We ran r²SCAN on the 189Os Mössbauer spectrum of NaOsO2F2 in P21/c and found that its Os isomer shift relative to a ¹⁸⁹Ir source is 0.16 mm/s, its Mössbauer quadrupole coupling of osmium is -15.66 mm/s, its principal EFG component Vzz at the Os site is -22.0 ×10²¹ V/m² and its asymmetry parameter of the electric field gradient at Os is 0.27.
When the 189Os Mössbauer spectrum of LaYbOs2Si2 in P4mm is calculated with r²SCAN, the Os isomer shift relative to a ¹⁸⁹Ir source is 0.03 mm/s, the Mössbauer quadrupole coupling of osmium is 15.94 mm/s, the principal EFG component Vzz at the Os site is 22.4 ×10²¹ V/m² and the asymmetry parameter of the electric field gradient at Os is 0.15.
We ran r²SCAN on the 189Os Mössbauer spectrum of marcasite-type OsP2 in Pnnm and found that its Os isomer shift relative to a ¹⁸⁹Ir source is 0.19 mm/s, its Mössbauer quadrupole coupling of osmium is 30.27 mm/s, its principal EFG component Vzz at the Os site is 42.5 ×10²¹ V/m² and its asymmetry parameter of the electric field gradient at Os is 0.65.
We ran r²SCAN on the 189Os Mössbauer spectrum of CeOs2Si2 in I4/mmm and found that its Os isomer shift relative to a ¹⁸⁹Ir source is 0.06 mm/s, its Mössbauer quadrupole coupling of osmium is 11.04 mm/s, its principal EFG component Vzz at the Os site is 15.5 ×10²¹ V/m² and its asymmetry parameter of the electric field gradient at Os is 0.00.